RPBE ΔSCF on r2SCAN+rVV10 geometries predicts that a Hf atom (bonded to 4 Cl, and to 4 Mo of the surface) of intact adsorbed HfCl4 on pristine Mo(110) (θ = 0.89 nm⁻²) (remark: its lab check passed, but had no case like this; its calibration, in a metal, may not carry over; less sure for a transition metal in a compound) has a binding energy of the Hf 4f7/2 photoemission line (zero at the Fermi level, calibrated using one measured line) of 15.13 eV.
r2SCAN ΔSCF on r2SCAN+rVV10 geometries predicts that a Hf atom (in Cl3Hf; bonded to 3 Cl, and to 3 N of the surface) of the adsorbed product of the step HfCl4 → HfCl3* + Cl* on adsorbate-free β-Si3N4(0001) (θ = 0.67 nm⁻²) (remark: its lab check passed, but had no case like this; the surface is metastable, as it has a lower form; its calibration, in a metal, may not carry over; the product may have lower forms; less sure, as electrons probably drifted into a level that the hole pulls down; less sure for a transition metal in a compound) has a Hf 4f7/2 core-electron binding energy (CEBE) from the adsorbate-free substrate's vacuum level on a scale anchored to one measured line of 22.86 eV.